{"compound": "PNbS4", "space_group": "No. 82", "system": "-2% biaxial strain parallel to (001)", "method": "DFT (PBEsol)", "calculated band gap [eV]": 0.00}
{"compound": "InNa3F6", "space_group": "No. 225", "system": "pressure: 20 GPa", "method": "DFT-LDA", "min. optical phonon freq. at Γ (imag. as negative) [cm-1]": -222.5}